Simulation summary

Task: estimate the r2SCAN+rVV10 result for face-centered cubic Pt(100) on top of monoclinic As$_{2}$S$_{3}$(010) (remark: this method failed a lab check: work of separation).
Answer: ideal work of separation 1.75 J/m^2

Q: What does r2SCAN+rVV10 give for hexagonal Zr$_{5}$Si$_{3}$(0001) on top of tetragonal Zn$_{3}$P$_{2}$(101) (remark: this method failed a lab check: work of separation)?
A: The ideal work of separation is 2.49 J/m^2.

Task: estimate the r2SCAN+rVV10 result for monolayer PtTe$_{2}$ stacked on monolayer PbI$_{2}$.
Answer: E$_{b}$ 10.7 meV/Å^2, interfacial distance 3.78 Å and interface dipole Δ 0.0652 eV

Q: What does r2SCAN+rVV10 give for cubic LaPt$_{2}$(111) on top of rhombohedral Pt$_{2}$Te$_{3}$(0001)?
A: The ideal work of separation is 1.58 J/m^2, the d$_{min}$ (film–substrate) is 2.50 Å and the contact potential is -0.664 eV.